[r2SCAN] WS2, S PKA, 2H polytype, 3-fold W-coordinated, 150-atom supercell at 0 K, r2SCAN+rVV10 lattice constants, recoil along [-0.18 -0.82 1 0.12], 50° from the nearest bond direction, impact parameter 0.8 Å to the W atom 3.9 Å ahead, single trajectory at a 11.9 eV recoil (remark: not checked against measurements): energy stored in the relaxed damage = 6.18 eV
[LAK on r2SCAN geometries] amorphous In-Ga-Zn oxide (In:Ga:Zn = 1:4:1), Ga atom (neighbours O at 1.87, 1.89 and 1.91 Å; nearest metal Zn at 3.00 Å; 3.12 Å from the defect) with the most spin in its sphere at an O vacancy holding one H (charge 0; as H on metal; the missing O was bonded to 3 Ga; nearest metals Ga at 1.8 Å, Ga at 2.1 Å, Ga at 2.3 Å, Zn at 2.8 Å and Ga at 3.1 Å) (remark: a learned potential made the glass; this form is never the stable one in HSE06): net s spin on the atom (in its PAW sphere) = 0.222 electrons, net p spin on the atom (in its PAW sphere) = 0.133 electrons, net d spin on the atom (in its PAW sphere) = -0.007 electrons
[rev-vdW-DF2] isolated Na adatom on the fully condensed, siloxane-capped α-quartz SiO2(0001) surface (remark: the same calculation in r2SCAN+rVV10 missed its lab check on barriers; the search for paths was incomplete; a saddle lies slightly off the traced path): hopping diffusion barrier in the easiest direction = 0.144 eV, hopping diffusion barrier in the second easiest direction = 0.148 eV
[harmonic transition-state theory on optB88-vdW//rev-vdW-DF2] reaction Al(CH3CH(CH2)CH3)(EtCp)* → Al(EtCp)* + CH3CH(CH2)CH3* on Al-terminated Ni2Al3(10-11) (remark: the same calculation in rev-vdW-DF2 missed its lab check on barriers): log10 of the backward rate constant in s⁻¹ (300 °C, per site at unit coverages) = 3.8